At the PBE0-D3(BJ)//ωB97X-D3(BJ) level, the gas-phase dissociation RhCp(C4H6) → RhCp + 1,3-C4H6 (ligand: butadiene) (remark: not checked against measurements) shows a bond dissociation energy at 0 K of 3.28 eV.

At the transition-state theory with Eckart tunneling on ωB97M-V//ωB97X-D3(BJ) level, the gas-phase reaction Si(CH3)3(OCH3) + HOSiH2OSiH2OH → Si(CH3)3(OSiH2OSiH2OH) + CH3OH (second reactant: a molecular model of a pair of neighbouring silanols; surface modeled: silica) (remark: not checked against measurements; a proton relay through the neighboring OH wasn't searched, and can be far lower) shows a log10 of the reaction probability per collision (100 °C, high-pressure limit) of -20.1, a log10 of the reaction probability per collision (200 °C, high-pressure limit) of -17.4, a log10 of the reaction probability per collision (300 °C, high-pressure limit) of -15.7 and a log10 of the reaction probability per collision (400 °C, high-pressure limit) of -14.5.

According to DD-PBE0 on r²SCAN+rVV10 geometries, perovskite-structured LaAlO₃ ((111)-oriented film under 0% biaxial strain, space group C2/c) (remark: not checked against measurements; its symmetry isn't settled) has a theoretical band gap of 5.53 eV.

According to ωB97X-D3(BJ), gaseous FNO2⁺ (doublet, in loosely held pieces, cation of: nitryl fluoride) has a Hirshfeld charge on the N atom of 0.51 e, a Hirshfeld charge on each O atom of 0.22 e, a Hirshfeld charge on the F atom of 0.04 e, a Hirshfeld spin population on the N atom of 0.00, a Hirshfeld spin population on each O atom of 0.00 and a Hirshfeld spin population on the F atom of 1.00.

According to r²SCAN+rVV10, benzenethiol adsorbed on bare (111) face of copper (supercell area of 0.88 nm²) has a shortest distance from the molecule's S to the surface's Cu of 2.39 Å and a net Bader charge of the adsorbed molecule of 0.06 e.

At the r²SCAN+rVV10 level, SiH₂Cl₂ adsorbate on a hydroxylated TiO₂(001) anatase surface with a terminal OH coverage of 4.7 per nm² (associative (non-dissociative) adsorption at 0.78 nm⁻²) (remark: partly dissociated, with a bond stretched by over 18%; the real surface's reconstruction is left out) shows a deformation energy of the surface of 1.88 eV, a deformation energy of the adsorbate of 2.69 eV, an interaction energy of the deformed adsorbate and surface of -5.39 eV, a nonlocal dispersion term of the adsorption energy of -0.40 eV, a zero-point energy change on adsorption of 0.05 eV and a highest harmonic wavenumber of the adsorbate of 2297 cm-1.

According to scalar-relativistic r²SCAN, a neutral Fe atom interacting with a neutral Sb atom in vacuum (most stable electronic state found, plus sign indicates excess positive charge on the Sb side) has a dipole moment (2.2 Å apart) of -3.03 D.

At the a collision-limit estimate on PBE0-D3(BJ) level, the gas-phase reaction SnH2(PMe3) → SnH2 + PMe3 (remark: not checked against measurements) shows a log10 of an upper bound on the high-pressure rate constant in s⁻¹ (200 °C) of 2.8, a log10 of an upper bound on the high-pressure rate constant in s⁻¹ (300 °C) of 5.3 and a log10 of an upper bound on the high-pressure rate constant in s⁻¹ (400 °C) of 7.0.

According to LAK on r²SCAN geometries, a Ga atom (with a share of the trapped electrons; neighbours O at 1.89, 1.91 and 1.95 Å; nearest metal In at 2.64 Å; 1.43 Å from the defect) at an O vacancy (charge 0; the missing O was bonded to 1 In and 2 Ga; nearest metals Ga at 1.4 Å, In at 1.7 Å, Ga at 2.9 Å, Zn at 3.3 Å and Ga at 3.4 Å) in amorphous InGaZnO_x (In/Ga/Zn molar ratio 1/2/1) (remark: such values missed their lab check; a learned potential made the glass) has a quadrupole coupling C_Q of ⁷¹Ga of -17.6 MHz and a field-gradient asymmetry η of 0.30.

At the DFT (r2SCAN) level, the B(Si) defect in α-quartz SiO₂ (charge -1, C2 symmetry, local vibrational mode: the 2nd highest of 2, in a phonon gap) (remark: may lie within the host's longitudinal optical band) shows a share of the mode's kinetic energy (on an O 1.48 Å from the defect's B, the lower in share of 2 such) of 0.02 and an angle of the motion from the c axis (for the defect's B) of 89 degrees.

According to HSE06-D3(BJ)//r²SCAN+rVV10, the etch step CHF3(g) → CF2 (near the surface, with no covalent bond to it) + F (on 1 Al) + H (on 1 N) (CHF3 breaking its C-F bond) on clean (101̄0) facet of AlN (in-plane cell area of 0.93 nm²) (remark: not checked against measurements) has an activation barrier (from the adsorbed state) of 0.48 eV, a transition-state energy (relative to the separated reactants) of -0.21 eV and a reverse barrier of 0.97 eV.

According to HSE06 + Boltzmann transport with a constant mean free path, Chevrel-phase NaMo₆Se₈ (geometry optimized at the r²SCAN level) (remark: the same calculation in r2SCAN missed its lab check) has an apparent carrier density from the size of the mean Hall coefficient at 295 K of 0.407 ×10²² cm⁻³ and a Hall mobility at 295 K per nm of mean free path of 3.07 cm²/(V s).

At the r²SCAN+rVV10 level, a free-standing HfO₂ slab (parent phase: monoclinic P21/c, orientation: (001), cation layers: 7) (pristine surface) (remark: not checked against measurements; the k-mesh can miss a band edge) shows an electron affinity (from the bulk band edge, mean of both faces) of 3.21 eV.

According to ωB97M-V without VV10//ωB97X-D3(BJ), gaseous CHBr2 (name: dibromomethyl radical) has a dipole moment of 0.70 D.

According to ωB97X-D3(BJ), gaseous ZnMe(CH2SiMe3)⁺ (doublet, cation of: methyl(trimethylsilylmethyl)zinc) has a shortest Zn-C distance (center to ligand) of 1.937 Å, a longest Zn-C distance (center to ligand) of 2.081 Å and a C-Zn-C angle of 170 degrees.

At the hybrid DFT (HSE06) level, wurtzite-type GaN with yttrium substituted on 25% of the cation sites (stress-free, Ga₃₆Y₁₂N₄₈ SQS supercell, one configuration) (remark: not checked against measurements) shows a lattice constant a of 3.348 Å and a lattice constant c of 5.272 Å.

At the hybrid DFT (HSE06) level, a nearest-neighbor Nᵢ–Al(Ga) pair in hexagonal GaN (charge +2, spin 1/2, about C1 symmetry, nucleus: N with 4 Ga at 1.88 to 1.95 Å, 3.84 Å from the atom with the most spin) shows a principal ¹⁴N hyperfine value (smallest in size) of 4.01 MHz, a principal ¹⁴N hyperfine value (middle in size) of 4.06 MHz, a principal ¹⁴N hyperfine value (largest in size) of 8.96 MHz and a core-polarization part of the isotropic ¹⁴N hyperfine coupling of -1.52 MHz.

At the B3LYP-D4/C-PCM level, the third transition state in the aqueous cleavage of the Si-Ge bond of Si(OSiH3)2(GeH3)-GeH3 (a cluster model of SiGe under its native oxide) by OH⁻ (3 further explicit waters, etchant at 1 mol/L, associative path; at this point: H transfer) shows a Si-Ge distance (bond to the leaving group) of 4.051 Å and a magnitude of the imaginary frequency of 1320 cm-1.

At the hybrid DFT (HSE06) level, vanadium at an interstitial site in zinc-blende Si₀.₅Ge₀.₅ (ordered alloy, total magnetic moment 2 μB for q = +1 and 1 μB for q = 0, metastable configuration for q = +1) (remark: a lower electronic state was found; the spin is unsure; the carrier changes its orbital on the way; from an extrapolated curve; such barriers missed their lab check, and real ones can be far lower) shows a classical capture barrier from the configuration-coordinate curves (electron capture at charge +1) of 0.01 eV and a classical capture barrier from the configuration-coordinate curves (hole capture at charge 0) of 2.22 eV.

At the LC-ωPBE-D3(BJ)/SMD//B3LYP-D4 with no outer waters level, the displacement of one H₂O from [Pt(H₂O)₄]²⁺(aq) by CH₂N₅⁻(aq) to form [Pt(CH₃N₅)(OH)(H₂O)₂]⁺(aq) (ligand, in any protonation state: 5-aminotetrazolate) (remark: the same calculation in ωB97M-V/SMD missed its lab check; the method's mean absolute error on like measurements is 8.8 log units) shows a log10 of the binding constant at 25 °C of 23.8.

At the ωB97X-D3(BJ) level, gaseous WOF4(NHMe2) (name: (dimethylamine)tetrafluorooxotungsten) shows a zero-point energy of 2.989 eV.

At the r²SCAN with half a core hole level, an O atom (neighbours Zn at 1.90 Å (which has 4 O), Zn at 2.04 Å (4 O), In at 2.14 Å (5 O), In at 2.19 Å (6 O)) in a-InZnO (In:Zn = 1:3) (pristine, quenched model 2, 1 eV broadening, energies calibrated against the measured ZnO peak) (remark: not checked against measurements; a learned potential made the glass) shows a peak cross-section of the O K-edge absorption (1st of 3 peaks) of 0.89 Mb, a peak cross-section of the O K-edge absorption (2nd of 3 peaks) of 1.21 Mb and a peak cross-section of the O K-edge absorption (3rd of 3 peaks) of 0.46 Mb.

At the transition-state theory on rev-vdW-DF2//r²SCAN+rVV10 level, the reaction N-H* + Ru(dmpd)2 → N-Ru(dmpd)* + Hdmpd (Ru(dmpd)2 = bis(2,4-dimethylpentadienyl)ruthenium) at a full inhibitor layer of acetic acid (bound by AcOH + NH2* → C2H3O2* + NH3; 4.3 per nm²), less one molecule per cell, on a-Si₃N₄ slab terminated by NH₂ (4.3 nm⁻²) and NH (4.3 nm⁻²) (1.16 nm² surface unit cell, gas-phase pressure of 10 Pa) (remark: not checked against measurements; a spectator ligand has slipped on or left its metal; its edge-sharing tetrahedra may be unusually reactive; one patch of a glass that a learned potential made; the slab has a lower form; with estimated vibrations) shows a Arrhenius activation energy of the reaction from the adsorbed state (250 °C) of 2.94 eV, a log10 of the rate constant of the reaction from the adsorbed state in s⁻¹ (250 °C) of -15.4, a log10 of the reverse rate constant in s⁻¹ (250 °C) of 4.7 and a log10 of the reaction probability per collision (250 °C) of -28.6.

At the B2GP-PLYP-D3(BJ)//ωB97X-D3(BJ) level, the gas-phase dissociative electron attachment e⁻ + AlMe2(NiPr2) → AlMe(NiPr2) + CH3⁻ (remark: not checked against measurements) shows a thermochemical threshold energy at 0 K of 3.53 eV.

According to DFT (r2SCAN), Sb on Al's site in alpha-Al2O3 in R-3c (charge 0, atom: O with 3 Al at 1.86 to 1.98 Å and 1 Sb at 2.25 Å, 2.2 Å from the defect) has a Bader charge of O (ground state) of -1.60 e and a change in the Bader charge of O (from the perfect crystal) of 0.07 e.

According to harmonic transition-state theory on optB88-vdW//rev-vdW-DF2, the decomposition of SiBrCH₃* into CH₃* + SiBr* on the Si-terminated (021) facet of TiSi₂ in the C49 structure (cell axes a < c < b) (remark: the same calculation in rev-vdW-DF2 missed its lab check on barriers) has a log10 of the forward rate constant in s⁻¹ (200 °C) of -1.4, a log10 of the forward rate constant in s⁻¹ (300 °C) of 1.1, a log10 of the forward rate constant in s⁻¹ (400 °C) of 2.9 and a log10 of the backward rate constant in s⁻¹ (300 °C, per site at unit coverages) of -1.8.

At the optB88-vdW//rev-vdW-DF2 level, CH₃CO adsorbed on the Rh(111) surface (remark: the same calculation in rev-vdW-DF2 missed its lab check) shows a formation energy (against CH4(g), H2O(g) and H2(g)) of 1.35 eV.

According to ωB97M-V/SMD//B3LYP-D4, the aqueous cleavage of the Si-Si bond of Si(OH)-Si under the dimer of a nine-atom cage cut from Si(100) and capped with H (a cluster model of silicon) by F⁻ (1 M etchant, 3 more waters treated explicitly, associative channel) (remark: this method missed its lab check) has an electronic energy of the product complex relative to the separated reactants of -119.3 kJ/mol.

At the ωB97X-D3(BJ) level, the gas-phase reaction Mo(cyclo[CH2CHCHCHCHCHCH])(CO)2 + SiH(OSiH3)3 → MoH(cyclo[CH2CHCHCHCHCHCH])(Si(OSiH3)3)(CO)2 (second reactant: a molecular model of a hydride; surface modeled: silica) (remark: the bond is only partly broken in the product) shows a Hirshfeld charge on the Mo in the product of 0.26 e.

According to ωB97M-V//ωB97X-D3(BJ), gaseous NH2⁺ (cation of: amino radical) has a ground-state spin multiplicity of 3.

According to rev-vdW-DF2 with HSE06 band edges, the Cd(Ga) defect in beta-Ga₂O₃ in C2/m (Wyckoff position 4i, 6-fold coordinated by O at 2.00 Å on average, Δμi = 0 for all elements (elemental references)) (remark: not checked against measurements) has a formation energy with Fermi level in mid gap of 3.75 eV and a most stable charge with Fermi level in mid gap of -1 e.

At the binary-encounter-Bethe (BEB) theory on Hartree-Fock orbitals with an ωB97M-V threshold level, gaseous BMe2(NMe2) (name: (dimethylamino)dimethylborane) (remark: not checked against measurements) shows a peak total electron-impact ionization cross section of 15.4 Å² and an electron energy at the peak of the ionization cross section of 75 eV.